Simulation summary

H$_{2}$ interstitial in melt-quenched amorphous InGaZnO$_{4}$ (quench rate: 270 K/ps), averaged over sites neighbouring voids by HSE06 + transition-state theory with r2SCAN prefactors (remark: a learned potential made the glass; not checked against measurements) → log10 of the lowest-barrier hop's rate per second (charge 0, H2 moves to another place, at 100 °C) 2.9, log10 of the lowest-barrier hop's rate per second (charge 0, H2 moves to another place, at 250 °C) 5.6, log10 of the lowest-barrier hop's rate per second (charge 0, H2 moves to another place, at 400 °C) 7.1